| crystal | symmetry | method | maximum ρλ over the transport axes [×10⁻¹⁶ Ω m²] |
|---|---|---|---|
| YGaAl | Pnma, no. 62 | r²SCAN | 27.9 |
| LaPtAl11 | C2/m, no. 12 | r²SCAN | 15.5 |
| Co2Ge3 | C2/c, no. 15 | r²SCAN | 97.5 |
| Sb4O6I | C2/m, no. 12 | r2SCAN+rVV10 | 391 |
| LaAgAuSi2 | I-4m2, no. 119 | r²SCAN | 19.8 |
| Ni2SbTe | P-6m2, no. 187 | r²SCAN | 11.2 |
| VMoTe4 | Cm, no. 8 | r2SCAN+rVV10 | 117 |
| BaPt5Au7 | Imm2 | r²SCAN | 20.1 |